Crystal	Case	Functional	Remark	Initial-state contribution to the Zn 1s binding energy shift from the average over Zn atoms in the defect-free film [eV]	Defect-induced initial-state shift in the Zn 1s binding energy of the same atom [eV]
amorphous InGaZnO4 of low density (5.53 g/cm³)	Zn atom (bonded to 4 O; 3.12 Å from the defect) at interstitial H (charge +1; as a hydroxyl; nearest metals Ga at 2.4 Å, Ga at 2.6 Å, Zn at 2.6 Å, Zn at 2.9 Å and Ga at 3.0 Å)	r2SCAN	not checked against measurements; a learned potential made the glass; without the cell's charged background, about 0.2 eV higher per unit of positive charge; with the core hole its sign may differ	0.21	-0.04